compound; symmetry; system; theory; remark; result
monoclinic Y5ScSb6; C2/m, #12; +1.5% biaxial strain in the (001) plane, other dimensions held; DFT-PBEsol; -; "density of states within about 0.4 eV of the Fermi energy 0.177 states/eV per atom; E_strain 5.434 meV/atom; mean biaxial stress (tension positive) 2.062 GPa"
cubic Be5Fe; F-43m, #216; spins ferromagnetic; DFT-PBEsol; -; "density of states within about 0.4 eV of the Fermi energy 0.555 states/eV per atom; DOS spin polarization near E_F -49.88 %; maximum atom-resolved spin moment 1.281 μ_B"
cubic UGe3; Pm-3m, #221; -; DFT-r2SCAN; -; "density of states within about 0.4 eV of the Fermi energy 0.905 states/eV per atom; highest phonon frequency at q = 0 for the cell used in the calculation 195.2 cm-1"
trigonal Zr4S2Se5Te; P3m1, #156; -; DFT (LDA); -; density of states within about 0.4 eV of the Fermi energy 0.217 states/eV per atom
monoclinic Zr2Pt2Se5Te3; Pm, #6; -1.6% uniaxial strain along [100]; OFR2; -; density of states within about 0.4 eV of the Fermi energy 0.243 states/eV per atom
trigonal Ti3Re8Al; P3m1, #156; +1.5% biaxial strain in the (0001) plane; DFT-r2SCAN; doubtful: the average over energy may be far from the value at the Fermi level itself, and can even change the other way; density of states within about 0.4 eV of the Fermi energy 0.769 states/eV per atom
trigonal Ta2WN3; P3, #143; -4.5% biaxial strain in the (0001) plane, other dimensions held; r²SCAN+rVV10; -; density of states within about 0.4 eV of the Fermi energy 0.358 states/eV per atom
CuGa3; P42/mnm; -; DFT-r2SCAN; -; density of states within about 0.4 eV of the Fermi energy 0.375 states/eV per atom
orthorhombic TaTiIr10; Pmmm, #47; +2% biaxial strain in the (001) plane, other dimensions held; DFT-r2SCAN; -; "density of states within about 0.4 eV of the Fermi energy 0.758 states/eV per atom; E_strain 26.61 meV/atom; mean biaxial stress (tension positive) 14.04 GPa"
CuS; C2/c; -; BEEF-vdW; doubtful: it relaxed to a cell whose proportions differ from the given one's by over 8%; density of states within about 0.4 eV of the Fermi energy 0.407 states/eV per atom
tetragonal BaMn2PSb; I4mm, #107; spins alternating (110) planes; DFT-PBEsol; doubtful: the average over energy may be far from the value at the Fermi level itself, and can even change the other way; density of states within about 0.4 eV of the Fermi energy 0.832 states/eV per atom
orthorhombic HfTiTe4; Imma, #74; -; DFT (LDA); -; density of states within about 0.4 eV of the Fermi energy 0.431 states/eV per atom
tetragonal Y6Ir4AgAu; I4/mmm, #139; -; GAM; -; density of states within about 0.4 eV of the Fermi energy 0.650 states/eV per atom
orthorhombic Nb3VCr2Co2; Pmm2, #25; -; DFT-HSE06; -; density of states within about 0.4 eV of the Fermi energy 0.524 states/eV per atom
orthorhombic Zn5Ir6Al; Immm, #71; +1% uniaxial strain along [100]; DFT-HSE06; -; "density of states within about 0.4 eV of the Fermi energy 0.372 states/eV per atom; E_strain 1.249 meV/atom; σ_uniaxial (tensile > 0) 3.021 GPa"
monoclinic Mo3VSe4Te4; Pm, #6; -1.5% uniaxial strain along [010]; DFT-PBEsol; -; density of states within about 0.4 eV of the Fermi energy 0.394 states/eV per atom
trigonal NbGeC2; P3m1, #156; -; vdW-DF-cx; -; density of states within about 0.4 eV of the Fermi energy 0.338 states/eV per atom
cubic CuFe5Se8; F-43m, #216; -; DFT-PBEsol; doubtful; "density of states within about 0.4 eV of the Fermi energy 0.717 states/eV per atom; DOS spin polarization near E_F -28.22 %; maximum atom-resolved spin moment 1.019 μ_B"
tetragonal Ca7Bi3O2; I4/mmm, #139; +2.4% biaxial strain in the (001) plane; DFT-PBEsol; -; "density of states within about 0.4 eV of the Fermi energy 0.481 states/eV per atom; mean biaxial stress (tension positive) 1.437 GPa"
Ru6Al4CuNi; P3m1; -; r²SCAN+rVV10; -; density of states within about 0.4 eV of the Fermi energy 0.687 states/eV per atom
orthorhombic Ga3Al4N3As4; Imm2, #44; +4.5% shear strain between [010] and [001]; DFT-r2SCAN; -; "density of states within about 0.4 eV of the Fermi energy 0.099 states/eV per atom; E_strain 7.767 meV/atom; shear stress component 3.271 GPa"
orthorhombic ScCoGeC; Pmc21, #26; -; DFT (LDA); -; density of states within about 0.4 eV of the Fermi energy 0.583 states/eV per atom
trigonal Ta2Sn2S7Se; P3m1, #156; at 0.5 GPa; HSE12s; -; density of states within about 0.4 eV of the Fermi energy 0.258 states/eV per atom
Ti8C2N3; C2/m; +1.5% biaxial strain in the (001) plane, other dimensions held; DFT-r2SCAN; -; "density of states within about 0.4 eV of the Fermi energy 0.527 states/eV per atom; E_strain 7.455 meV/atom; mean biaxial stress (tension positive) 6.712 GPa"